Calculated properties

Calculations on trigonal B₂NP (space group P3m1) with MACE-MPA-0 (machine-learned potential) yield a lowest optical-branch frequency at the BZ center (negative for an imaginary mode) of 270.1 cm^-1.

Calculations on trigonal Al₃Ga₃Sb₅P (space group P3m1) with PET-OMat-S (machine-learned potential) yield a lowest optical-branch frequency at the BZ center (negative for an imaginary mode) of 30.57 cm^-1.

With PET-OMAD-S (machine-learned potential), we obtain for trigonal Ga₂BSbAs₂ (space group P3m1) a lowest optical-branch frequency at the BZ center (negative for an imaginary mode) of 50.40 cm^-1.

With MACE-MPA-0 (machine-learned potential), we obtain for trigonal TiNb₂Sr₃O₉ (space group P-3m1) a lowest optical-branch frequency at the BZ center (negative for an imaginary mode) of 64.64 cm^-1.

Calculations on beta-Li₃Sb (ε_biax = +1.2% in the (111) plane) with DFT-PBE yield a lowest optical-branch frequency at the BZ center (negative for an imaginary mode) of 154.5 cm^-1, a mean electronic dielectric constant ε∞ of 10.25 and an isotropically averaged refractive index n(λ → ∞) of 3.202.

With rigid-ion Morse (force field), we obtain for Ba2ZrTiO6 (space group P4mm) (-1% biaxial strain in the (110) plane) (remark: doubtful) a lowest optical-branch frequency at the BZ center (negative for an imaginary mode) of 108.2 cm^-1.

Calculations on trigonal PdK₂C₂ (space group P-3m1) with DFT (LDA) yield a lowest optical-branch frequency at the BZ center (negative for an imaginary mode) of 55.52 cm^-1.

With DFT-PBE, we obtain for ZnCu2 (space group I4/mmm) (+2% biaxial strain in the (001) plane, other dimensions held) a lowest optical-branch frequency at the BZ center (negative for an imaginary mode) of 159.6 cm^-1.

With DFT-PBE, we obtain for monoclinic Ga₂Sc₃N₅ (space group C2/m) a lowest optical-branch frequency at the BZ center (negative for an imaginary mode) of 38.19 cm^-1 and a mean electronic dielectric constant ε∞ of 9.710.

Calculations on NiAs-type SnCu (space group P63/mmc) with MACE-MPA-0 (machine-learned potential) yield a lowest optical-branch frequency at the BZ center (negative for an imaginary mode) of 93.48 cm^-1.

Calculations on trigonal Pb₂SeTe (space group P3m1) (keeping the Hg₂SeTe lattice) with vdW-DF-C09 yield a lowest optical-branch frequency at the BZ center (negative for an imaginary mode) of 30.26 cm^-1.

Calculations on hexagonal RuMo (space group P-6m2) (-3.6% (0001) biaxial strain, out-of-plane dimension fixed) with MACE-MPA-0 (machine-learned potential) yield a lowest optical-branch frequency at the BZ center (negative for an imaginary mode) of 141.5 cm^-1.

Calculations on tetragonal BiOBr (space group P4/nmm) (uniaxial [100] strain of +0.75%) with r²SCAN+D3(BJ) yield a lowest optical-branch frequency at the BZ center (negative for an imaginary mode) of 58.24 cm^-1.

Calculations on tetragonal InPt₅Si (space group P4/mmm) with PET-OMat-S (machine-learned potential) yield a lowest optical-branch frequency at the BZ center (negative for an imaginary mode) of 57.70 cm^-1.

With GFN1-xTB (tight binding), we obtain for trigonal Si₃Ge₂Sn (space group P3m1) (+1% (0001) biaxial strain, out-of-plane dimension fixed) a lowest optical-branch frequency at the BZ center (negative for an imaginary mode) of 40.50 cm^-1.

Calculations on tetragonal Pd₃MoW₂Si₃ (space group I4mm) with PET-MAD-S 1.6 (machine-learned potential) (remark: doubtful: it relaxed to a cell whose proportions differ from the given one's by over 8%) yield a lowest optical-branch frequency at the BZ center (negative for an imaginary mode) of 62.80 cm^-1.

With rigid-ion Morse (force field), we obtain for MgZn4O5 (space group R3m) a lowest optical-branch frequency at the BZ center (negative for an imaginary mode) of 54.64 cm^-1.

With SevenNet-0 (machine-learned potential), we obtain for LaLuO3 (space group P3m1) (-2.4% biaxial strain in the (0001) plane, other dimensions held) a lowest optical-branch frequency at the BZ center (negative for an imaginary mode) of 93.64 cm^-1.

Calculations on tetragonal Ga₄NP₃ (space group P-4m2) with GFN1-xTB (tight binding) yield a lowest optical-branch frequency at the BZ center (negative for an imaginary mode) of 77.05 cm^-1.

Calculations on rhombohedral CrCuS₂ (space group R3m) with PET-OMat-S (machine-learned potential) yield a lowest optical-branch frequency at the BZ center (negative for an imaginary mode) of 86.76 cm^-1.

With optB88-vdW, we obtain for rutile GeO₂ (space group P4₂/mnm) a lowest optical-branch frequency at the BZ center (negative for an imaginary mode) of 173.4 cm^-1.

Calculations on orthorhombic Ge₂SSe (space group Amm2) with DFT (LDA) yield a lowest optical-branch frequency at the BZ center (negative for an imaginary mode) of -112.3 cm^-1.

With PET-OMat-S+D3(BJ) (machine-learned potential), we obtain for 2H-WSe₂ (ε_biax = +2% in the (0001) plane) a lowest optical-branch frequency at the BZ center (negative for an imaginary mode) of 21.48 cm^-1.

With r²SCAN+rVV10, we obtain for HfSSe (space group P-3m1) (at 8 GPa) a lowest optical-branch frequency at the BZ center (negative for an imaginary mode) of 42.00 cm^-1.